At the ωB97X-D3(BJ) level, gas-phase abstraction from SiCl(CH3)3 by CH3 to form Si(CH3)3 and CH3Cl shows a length of the new carbon–chlorine bond in the second reaction product of 1.77 angstrom, a MBO(C–Cl) for the new bond in the second product of 0.97 and a charge on the carbon centre in the second product by Hirshfeld partitioning of -0.08 e.